| crystal | symmetry | case | functional | result | expt. |
|---|---|---|---|---|---|
| rhombohedral perovskite KNbO₃ | - | [112̄0]–[11̄00] shear strain: +2.25% | PET-OMAD-S (machine-learned potential) | energy relative to the unstrained cell 1.312 meV/atom; shear stress 1.475 GPa | - |
| MnCu₄ZnGaSn | #123 | - | MACE-MPA-0 (machine-learned potential) | lowest optical phonon at the zone centre (negative if imaginary) -62.73 cm⁻¹ | - |
| Ca₂P₂O₇ | #12 | - | DFT-PBEsol | mean electronic relative permittivity 2.813; long-wavelength refractive index (mean over directions) 1.677 | Ca2P2O7 (phase not stated): refractive index = 1.585 (at 589 nm) |
| RbTaI6 | R-3m | - | DFT-HSE06 | volume 49 Å³ per atom | - |